DFT results

vdW-DF2 predicts that SiGe5Sb8 (Cc) has a calculated Eg of 0.00 eV.
LDA predicts that Ru2Cu (P-6m2) has a calculated Eg of 0.00 eV.
DD-RSH-CAM gives Rb2PdAsP (P21/m) a calculated Eg of 1.94 eV.
PBEsol predicts that CrFe2Ir9 (P-3m1) has a calculated Eg of 0.00 eV.
r2SCAN predicts that NiAs-type TiAs (P63/mmc) (at 6 GPa) has a calculated Eg of 0.00 eV.
r2SCAN gives CsTlCaBrI3 (Imm2) a calculated Eg of 3.75 eV.
HSE06 gives CdGeTeO6 (P312) a calculated Eg of 3.87 eV.
evGW@r2SCAN predicts that stannite Cu2CdGeTe4 (-0.8% strain applied along the [001] axis) has a calculated Eg of 0.31 eV.